ZrNbCGe (P-3m1), (11-20) surface, 8.1 Å film
functional: DFT (PBEsol)
surface energy γ: 2.38 J/m²

TiSi₃C₄(010) surface (Cm, No. 8), 4.7 Å film
functional: r2SCAN meta-GGA
surface energy γ: 2.45 J/m²

ordered Sr₁.₅Ca₀.₅Zn(110) surface (P4/mmm, No. 123), 10.9 Å film
functional: r2SCAN+SOC
surface energy γ: 0.52 J/m²

Fe₂Pt₂Pd₅(100) surface (C2/m, No. 12), 8.2 Å film
functional: EAM (force field)
surface energy γ: 2.19 J/m²

Fe₄Pt₂Pd₃(001) surface (C2/m, No. 12), 15.3 Å film
functional: DFT (PBEsol)
surface energy γ: 2.13 J/m²

CaLaPdAu(110) surface (F-43m, No. 216), 7.6 Å film
functional: HSEsol+SOC
remark: doubtful: it includes the strain energy of another functional's geometry
surface energy γ: 0.86 J/m²

ordered Hf₂Ge₀.₅Si₀.₅(101) surface (P4/mcc, No. 124), 6.1 Å film
functional: DFT (PBEsol)
surface energy γ: 2.29 J/m²

MoRuGe(11-20) surface (P-6m2, No. 187), 10.5 Å film
functional: MACE-MPA-0 (machine-learned potential)
surface energy γ: 2.10 J/m²

Ti2TaIr (P4/mmm), (110) surface, 6.5 Å film
functional: r2SCAN meta-GGA
surface energy γ: 2.39 J/m²

Ca₂AgGaN(001) surface (P2₁/m, No. 11), 7.4 Å film
functional: HSE12s
remark: doubtful: it includes the strain energy of another functional's geometry
surface energy γ: 0.54 J/m²

ordered Cd₀.₂Zn₀.₈S(100) surface (Imm2, No. 44), 7.7 Å film
functional: HISS
remark: doubtful: it includes the strain energy of another functional's geometry
surface energy γ: 0.48 J/m²

ZrW₄Mo₅(110) surface (P4/mmm, No. 123), 6.7 Å film
functional: EAM (force field)
surface energy γ: 2.36 J/m²

PdNiAu₆(100) surface (I4/mmm, No. 139), 10.1 Å film
functional: r2SCAN meta-GGA
surface energy γ: 1.25 J/m²

MoNi₂Al(110) surface (P4/mmm, No. 123), 7.6 Å film
functional: DFT-LDA
remark: doubtful: it includes the strain energy of another functional's geometry
surface energy γ: 2.44 J/m²

Mg₃PtPd₂(110) surface (P4/mmm, No. 123), 12.7 Å film
functional: DFT (PBEsol)
surface energy γ: 1.44 J/m²

Sc₄Rh₂AuCu(10-10) surface (R-3m, No. 166), 6.6 Å film
functional: HSE06 hybrid DFT
remark: doubtful: it includes the strain energy of another functional's geometry
surface energy γ: 1.54 J/m²

Pd₃AgCu₂(10-10) surface (P-3m1, No. 164), 7.1 Å film
functional: HSE06 hybrid DFT
remark: doubtful: it includes the strain energy of another functional's geometry
surface energy γ: 1.40 J/m²

ScAuSn(10-10) surface (P6₃mc, No. 186), 11.8 Å film
functional: AM05
remark: doubtful: it includes the strain energy of another functional's geometry
surface energy γ: 1.50 J/m²

CsNaPo(100) surface (P4/nmm, No. 129), 8.0 Å film
functional: HSE06 hybrid DFT
surface energy γ: 0.26 J/m²

ordered Ga₀.₅Al₀.₅Sb(100) surface (Pmn2₁, No. 31), 17.3 Å film
functional: PET-OMat-S (machine-learned potential)
surface energy γ: 0.44 J/m²

CsNdS₂(11-20) surface (R-3m, No. 166), 6.3 Å film
functional: DFT (PBEsol)
surface energy γ: 0.58 J/m²

BiInO₃(001) surface (Pnma, No. 62), 5.6 Å film
functional: MACE-MPA-0 (machine-learned potential)
surface energy γ: 0.47 J/m²

Pb3SnSe4 (P4/mmm), (110) surface, 6.1 Å film
functional: MACE-MPA-0 (machine-learned potential)
surface energy γ: 0.10 J/m²

Mn₂Co₃Si(010) surface (Cmmm, No. 65), 11.9 Å film
functional: HSE06 hybrid DFT
remark: doubtful: it includes the strain energy of another functional's geometry
surface energy γ: 1.89 J/m²